DFT results

Formula & Space group & System & Functional & Remark & Germanium-73 quadrupole coupling constant (QCC) [MHz] & Spin density integrated over the atom's Voronoi cell [electrons] \\
\hline
α-quartz GeO2 & P3121, no. 152 & Mg_Ge, charge +2, spin 2, about C1 symmetry, nucleus: Ge with 4 O at 1.72 to 1.82 Å, 3.42 Å from the atom with the most spin & DD-PBE0 on HSE06 geometries & a lower, rearranged state exists; the ground state is unsure & -43.8 & -0.011 \\